Calculated properties

Task: estimate the r²SCAN result for orthorhombic Pd3B (space group Pnma, no. 62).
Answer: λep⟨(ħω)²⟩ in r²SCAN, including any correction for spin–orbit coupling 200 meV² and ω_log 17.4 meV

Task: estimate the r²SCAN result for CdSc2O2 (space group I4/mmm).
Answer: λep⟨(ħω)²⟩ in r²SCAN, including any correction for spin–orbit coupling 242 meV² and logarithmic average phonon frequency ω_log in r2SCAN, including any spin-orbit correction 18.6 meV

Task: estimate the Eliashberg theory (on r2SCAN's linear response, with PBEsol's spin-orbit correction) result for monoclinic Y2Hf2N3 (space group C2/m, no. 12).
Answer: λep⟨(ħω)²⟩ in r²SCAN, including any correction for spin–orbit coupling 461 meV² and ω_log 25.9 meV

Task: estimate the r²SCAN result for orthorhombic Y3Mg5 (space group Cmmm, no. 65).
Answer: λep⟨(ħω)²⟩ in r²SCAN, including any correction for spin–orbit coupling 88 meV² and logarithmic average phonon frequency ω_log in r2SCAN, including any spin-orbit correction 13.3 meV

Task: estimate the Eliashberg theory (on r2SCAN's linear response, with PBEsol's spin-orbit correction) result for SrLa3Te4 (space group Cmmm).
Answer: λep⟨(ħω)²⟩ in r²SCAN, including any correction for spin–orbit coupling 40 meV² and logarithmic average phonon frequency ω_log in r2SCAN, including any spin-orbit correction 8.9 meV

Q: What does r²SCAN give for CsCl-type YCd?
A: The λep⟨(ħω)²⟩ in r²SCAN, including any correction for spin–orbit coupling is 57 meV² and the logarithmic average phonon frequency ω_log in r2SCAN, including any spin-orbit correction is 10.2 meV.

Q: What does r²SCAN give for tetragonal SrMgIn3 (space group I-4m2, no. 119)?
A: The λep⟨(ħω)²⟩ in r²SCAN, including any correction for spin–orbit coupling is 46 meV² and the logarithmic average phonon frequency ω_log in r2SCAN, including any spin-orbit correction is 8.9 meV.

Task: estimate the r²SCAN result for hexagonal ScMgIn (space group P63/mmc, no. 194).
Answer: λep⟨(ħω)²⟩ in r²SCAN, including any correction for spin–orbit coupling 42 meV² and logarithmic average phonon frequency ω_log in r2SCAN, including any spin-orbit correction 18.2 meV

Task: estimate the r²SCAN result for CrB-type SrSi (space group Cmcm).
Answer: λep⟨(ħω)²⟩ in r²SCAN, including any correction for spin–orbit coupling 103 meV² and logarithmic average phonon frequency ω_log in r2SCAN, including any spin-orbit correction 19.5 meV

Task: estimate the r²SCAN result for orthorhombic NbRhSi (space group Pnma, no. 62).
Answer: λep⟨(ħω)²⟩ in r²SCAN, including any correction for spin–orbit coupling 95 meV² and ω_log 22.3 meV

Task: estimate the r²SCAN result for orthorhombic Sc6MgRu5 (space group Immm, no. 71).
Answer: λep⟨(ħω)²⟩ in r²SCAN, including any correction for spin–orbit coupling 128 meV² and logarithmic average phonon frequency ω_log in r2SCAN, including any spin-orbit correction 17.8 meV

Task: estimate the r²SCAN result for MoZn3 (space group Pm-3m).
Answer: λep⟨(ħω)²⟩ in r²SCAN, including any correction for spin–orbit coupling 63 meV² and logarithmic average phonon frequency ω_log in r2SCAN, including any spin-orbit correction 21.1 meV

Task: estimate the r²SCAN result for orthorhombic Er5As4Se (space group Immm, no. 71).
Answer: λep⟨(ħω)²⟩ in r²SCAN, including any correction for spin–orbit coupling 53 meV² and logarithmic average phonon frequency ω_log in r2SCAN, including any spin-orbit correction 16.1 meV

Task: estimate the r²SCAN result for B1 YAs.
Answer: λep⟨(ħω)²⟩ in r²SCAN, including any correction for spin–orbit coupling 41 meV² and logarithmic average phonon frequency ω_log in r2SCAN, including any spin-orbit correction 19.3 meV

Task: estimate the Eliashberg theory (on r2SCAN's linear response, with PBEsol's spin-orbit correction) result for monoclinic Ta4CN (space group C2/m, no. 12).
Answer: λep⟨(ħω)²⟩ in r²SCAN, including any correction for spin–orbit coupling 561 meV² and logarithmic average phonon frequency ω_log in r2SCAN, including any spin-orbit correction 20.8 meV

Q: What does r²SCAN give for tetragonal Mg8In (space group I4/mmm, no. 139)?
A: The λep⟨(ħω)²⟩ in r²SCAN, including any correction for spin–orbit coupling is 132 meV² and the logarithmic average phonon frequency ω_log in r2SCAN, including any spin-orbit correction is 16.8 meV.

Q: What does r²SCAN give for hexagonal CaYIn (space group P63/mmc, no. 194)?
A: The λep⟨(ħω)²⟩ in r²SCAN, including any correction for spin–orbit coupling is 13 meV² and the logarithmic average phonon frequency ω_log in r2SCAN, including any spin-orbit correction is 10.1 meV.

Task: estimate the Eliashberg theory (on r2SCAN's linear response, with PBEsol's spin-orbit correction) result for Hf2SnN MAX phase (space group P63/mmc).
Answer: λep⟨(ħω)²⟩ in r²SCAN, including any correction for spin–orbit coupling 456 meV² and logarithmic average phonon frequency ω_log in r2SCAN, including any spin-orbit correction 19.1 meV

Task: estimate the r²SCAN result for orthorhombic Zr3Cu4Ga4 (space group Immm, no. 71).
Answer: λep⟨(ħω)²⟩ in r²SCAN, including any correction for spin–orbit coupling 75 meV² and logarithmic average phonon frequency ω_log in r2SCAN, including any spin-orbit correction 12.6 meV

Task: estimate the r²SCAN result for D023 ZrAl3 (space group I4/mmm).
Answer: λep⟨(ħω)²⟩ in r²SCAN, including any correction for spin–orbit coupling 161 meV² and logarithmic average phonon frequency ω_log in r2SCAN, including any spin-orbit correction 26.5 meV

Q: What does Eliashberg theory (on r2SCAN's linear response, with PBEsol's spin-orbit correction) give for rhombohedral PtIrTe3 (space group R-3m, no. 166)?
A: The λep⟨(ħω)²⟩ in r²SCAN, including any correction for spin–orbit coupling is 97 meV² and the logarithmic average phonon frequency ω_log in r2SCAN, including any spin-orbit correction is 10.0 meV.

Task: estimate the r²SCAN result for orthorhombic Sc2Cu5Ga3 (space group Cmc21, no. 36).
Answer: λep⟨(ħω)²⟩ in r²SCAN, including any correction for spin–orbit coupling 83 meV², logarithmic average phonon frequency ω_log in r2SCAN, including any spin-orbit correction 11.4 meV and thermodynamic critical field Hc at 0 K 0 mT

Task: estimate the Eliashberg theory (on r2SCAN's linear response, with PBEsol's spin-orbit correction) result for orthorhombic BiSc3Te2 (space group Immm, no. 71).
Answer: λep⟨(ħω)²⟩ in r²SCAN, including any correction for spin–orbit coupling 111 meV² and logarithmic average phonon frequency ω_log in r2SCAN, including any spin-orbit correction 13.2 meV

Task: estimate the r²SCAN result for trigonal CaAlGe2 (space group P-3m1, no. 164).
Answer: λep⟨(ħω)²⟩ in r²SCAN, including any correction for spin–orbit coupling 60 meV² and logarithmic average phonon frequency ω_log in r2SCAN, including any spin-orbit correction 15.6 meV